Calculations on an In atom (with a share of the trapped electrons; neighbours O at 2.06, 2.20 and 2.25 Å; nearest metal Zn at 2.48 Å; 4.01 Å from the defect) at interstitial H (charge -1; as a hydroxyl; nearest metals Zn at 2.2 Å, Zn at 2.4 Å, In at 2.8 Å, Ga at 2.9 Å and Zn at 3.1 Å) in amorphous InGaZnO4 (a-InGaZnO4) with LAK on r2SCAN geometries (remark: such values missed their lab check, which had only other elements; a learned potential made the glass; metals trap two of the electrons, and in HSE06 such forms are almost never as stable as charge +1; includes a lasting rearrangement of the glass) yield a quadrupole coupling constant C_Q of ¹¹⁵In of -430 MHz and a ηQ of 0.35.

Calculations on SiF2N(CH3)2(ads) → SiFN(CH3)2(ads) + F(ads) on Si-terminated tetragonal MoSi2(112) with optB88-vdW//rev-vdW-DF2 (remark: the same calculation in rev-vdW-DF2 missed its lab check) yield a barrier height from the adsorbed reactant to the transition state of 0.75 eV.

Calculations on magnesium at the zirconium position neighboring chlorine at the oxygen position in monoclinic ZrO2 (space group No. 14) (charge +3, at a 3-fold site of O, C1 symmetry, atom: the defect's Cl, with 2 O, 1 Mg and 3 Zr as neighbours) with HSE06 at r2SCAN's lattice yield an ωE (stiffest axis, all other atoms clamped) of 528 cm⁻¹.

Calculations on boron at the silicon position in 3C-SiC (defect charge -1, carrier-phonon scattering not included) with r2SCAN + T-matrix and Boltzmann transport (remark: this method missed its lab check on dopants that give free carriers; the defect's scattering is probably a little low) yield a lattice thermal conductivity at room temperature for a defect concentration of 1 × 10¹⁷ cm⁻³ of 505 W/m·K, a 300 K lattice thermal conductivity at a defect density of 1E18 cm-3 of 504 W/m·K, a κL at room temperature with 1 × 10¹⁹ defects/cm³ of 492 W/m·K, a lattice contribution to the thermal conductivity at room temperature with 1 × 10²⁰ defects per cm³ of 417 W/m·K and a lattice part of the thermal conductivity at room temperature with 1 × 10²¹ defects per cm³ of 250 W/m·K.